First-principles data

crystal  space group  case  theory  remark  result
IrAgIn2  Pmmm  -  SOGGA  -  volume 17.6 Å³/atom
TiW2Ir  P42/mmc  on the lattice of TiV2Ir  DFT-HSE06  -  density of states within about 0.2 eV of the Fermi level 0.606 states/eV per atom
Fr2MoCuI6  Fm-3m  -  DFT-HSE06  not the ground state  lowest optical phonon at the zone centre (negative if imaginary) -45.60 cm⁻¹
sodium indate  I-42d  -  DFT-PBEsol  doubtful: it relaxed to a cell whose proportions differ from the given one's by over 8%; without LO-TO splitting  highest zone-center phonon 604 cm-1
Bi2CrAlO6  R3  on the lattice of Bi2CrGaO6  AM05  -  largest spin moment on one atom 2.751 μB
Mo2RhNi  Pmmm  -  DFT-HSE06  -  theoretical band gap 0.00 eV
SrPdAuSi2  I-4m2  -  DFT-PBEsol  -  formation energy -0.67 eV/atom
SnSi5  I-4m2  -  BEEF-vdW  -  electron effective mass 0.30 m_e
KNa3Te2  P-4m2  -  AM05  -  bulk modulus 19 GPa
KNaAg2C4N4  P2/m  at 2 GPa  PBE0  without LO-TO splitting  highest zone-center phonon 2264 cm-1
ZnIn2SnN4  I-42m  -  PBE0  -  volume 14.5 Å³/atom
TaNbZn  P4/nmm  -  DFT-r2SCAN  -  volume 17.0 Å³/atom
SrTiSi2O7  Cmcm  +0.75% uniaxial strain along [001]  DFT-r2SCAN  -  theoretical smallest direct gap 4.306 eV
MgZn2In2O6  R3m  on the lattice of CdZn2In2O6  r2SCANh  -  theoretical band gap 1.94 eV
ZnTiTeO6  P312  -  DFT (LDA)  doubtful: it includes the strain energy of another functional's geometry  formation energy -2.08 eV/atom
Ta4Nb4NiPd3  I4mm  -  DFT-PBEsol  -  bulk modulus 209 GPa